Computed values

intermetallic La2In2Ga (C2/m) / r²SCAN / L* (CIELAB colour): 76 / CIELAB a* (+ red, − green): -1 / yellowness (b*): 1 / metric chroma C*ab: 2
intermetallic Mg2Ni3Sn2 (R3m) / r²SCAN / L* (CIELAB colour): 69 / CIELAB a* (+ red, − green): 10 / yellowness (b*): 3 / metric chroma C*ab: 11